Calculated properties

crystal, space group, theory, result
VTe2, C2/m, r²SCAN+rVV10, "sizes of spin moments (with spin-orbit coupling, V) 1.63 μB; net spin moment (with spin-orbit coupling) 1.43 μB per formula unit"
NpAm2O6, No. 164, r²SCAN+U, "sizes of spin moments (with spin-orbit coupling, Np) 2.41 μB; sizes of spin moments (with spin-orbit coupling, Am) 4.69 μB; sizes of spin moments (with spin-orbit coupling, O) 0.10 μB; net spin moment (with spin-orbit coupling) 12.55 μB per formula unit"